Computed values

| formula | symmetry | system | theory | result |
|---|---|---|---|---|
| Pt2NiAl4 | R-3m | - | PBEsol | frequency of the lowest Γ-point optical mode (negative values denote imaginary frequencies) 60.89 cm⁻¹ |
| RuPdP | F-43m | - | HSE06 | frequency of the lowest Γ-point optical mode (negative values denote imaginary frequencies) 252.0 cm⁻¹ |
| Mg2Pt2ZnIn | P-4m2 | - | HSE06 | frequency of the lowest Γ-point optical mode (negative values denote imaginary frequencies) 71.42 cm⁻¹ |
| RbVS2 | R-3m | - | PET-OMat-S (machine-learned potential) | frequency of the lowest Γ-point optical mode (negative values denote imaginary frequencies) 81.16 cm⁻¹ |
| Pb2RuTaO6 | P4/mmm | - | SevenNet-l3i5 (machine-learned potential) | frequency of the lowest Γ-point optical mode (negative values denote imaginary frequencies) -44.11 cm⁻¹ |
| Ta2Hf3CrN6 | C2/m | - | PET-OMat-S (machine-learned potential) | frequency of the lowest Γ-point optical mode (negative values denote imaginary frequencies) 72.29 cm⁻¹ |
| CaCdZnSe3 | Imm2 | - | PBEsol | frequency of the lowest Γ-point optical mode (negative values denote imaginary frequencies) 31.00 cm⁻¹; mean high-frequency relative permittivity 6.172; polarization-averaged long-wavelength refractive index 2.484 |
| PtNi3Cu2 | P-3m1 | - | EAM (force field) | frequency of the lowest Γ-point optical mode (negative values denote imaginary frequencies) 78.42 cm⁻¹ |
| ordered KCd0.5Zn0.5F3 | Fm-3m | - | PBEsol | frequency of the lowest Γ-point optical mode (negative values denote imaginary frequencies) -77.68 cm⁻¹ |
| TiTaO4 | C2/m | - | CHGNet 0.3.0 (machine-learned potential) | frequency of the lowest Γ-point optical mode (negative values denote imaginary frequencies) 68.36 cm⁻¹ |
| Rb2SrF2I2 | I4/mmm | - | SevenNet-0 (machine-learned potential) | frequency of the lowest Γ-point optical mode (negative values denote imaginary frequencies) 16.95 cm⁻¹ |
| Pt5Ag | P-62m | - | SevenNet-l3i5 (machine-learned potential) | frequency of the lowest Γ-point optical mode (negative values denote imaginary frequencies) 61.55 cm⁻¹ |
| C10H4Br2N4S4 | P21/c | under 2 GPa pressure | HSE06+D3(BJ) | frequency of the lowest Γ-point optical mode (negative values denote imaginary frequencies) 38.34 cm⁻¹ |
| Pt4NiCu5 | P4/mmm | - | PET-OMat-S (machine-learned potential) | frequency of the lowest Γ-point optical mode (negative values denote imaginary frequencies) 43.55 cm⁻¹ |
| Li2InGaSSe3 | P1 | - | PET-OMat-S (machine-learned potential) | frequency of the lowest Γ-point optical mode (negative values denote imaginary frequencies) 71.07 cm⁻¹ |
| Ca2PdAu3Al2 | P3m1 | - | MACE-MPA-0 (machine-learned potential) | frequency of the lowest Γ-point optical mode (negative values denote imaginary frequencies) 42.01 cm⁻¹ |